beta-NiH | revPBE | average Fermi velocity: 3.982 10⁵ m/s
ErScC4 (space group Pmmm) | PET-OMat-S (machine-learned potential) | volume per atom: 9.9 Å3/atom
WS2, sheet, biaxially strained in plane by -1% | SevenNet-0+D3(BJ) (machine-learned potential) (remark: without LO-TO splitting) | maximum zone-center phonon frequency (no LO-TO splitting): 419 cm^-1
trigonal Y2AlN3 (space group P-3m1, No. 164) | WC | computed lowest direct band-gap energy E_dir: 1.431 eV
hexagonal V2S3Se (space group P-6m2, No. 187), P-6m2 ordering, 20% unlike pairs | PBE+D3(BJ) | net magnetization: 0.27 μ_B/atom
orthorhombic Mg5S3SeTe (space group Imm2, No. 44) | LDA (remark: doubtful) | directional harmonic mean hole mass ⟨1/mh*⟩⁻¹: 0.609 m_e
rhombohedral NaBiO3 (space group R3c, No. 161) | GGA-PBE (remark: doubtful) | directional harmonic mean hole mass ⟨1/mh*⟩⁻¹: 6.361 m_e
hexagonal ReTe2 (space group P63/mmc, No. 194) | rVV10 | lowest optical-branch frequency at the BZ center (negative for an imaginary mode): 20.57 cm^-1